{"compound": "amorphous SiO2 with 4.1 OH per nm²", "system": "reaction O-H* + MoO2Br2 → O-MoO2Br* + HBr at a full inhibitor layer of (dimethylamino)trimethylsilane (bound by SiMe3(NMe2) + H* → SiC3H9* + C2H7N; 2.8 per nm²), less one molecule per cell,, 1.45 nm² cell, gas at 10 Pa", "method": "transition-state theory on HSE06-D3(BJ)//r2SCAN+rVV10", "remark": "not checked against measurements; one patch of a glass that a learned potential made; the slab has a lower form; with estimated vibrations", "log₁₀ of the net reaction rate per surface site (s⁻¹) at 250 °C, side reactions ignored": -2.0, "log₁₀ of the net reaction rate per surface site (s⁻¹) at 400 °C, side reactions ignored": -1.7, "log₁₀ of the net reaction rate per surface site (s⁻¹) at 550 °C, side reactions ignored": -1.4}